DFT results

Within r²SCAN+rVV10, H/Pt(111) with 1.2 H atoms nm⁻² adsorbed on the originally clean surface (surface area of 0.80 nm² per cell) (remark: from a provisional projection; r2SCAN+rVV10's magnetism here may be an artefact) is found to have a bond-averaged H-Pt ICOHP for added H atoms with Pt coordination number 1 of -3.85 eV and a mean H-Pt bond order (ICOBI) for added H bonded to 1 Pt of 0.65.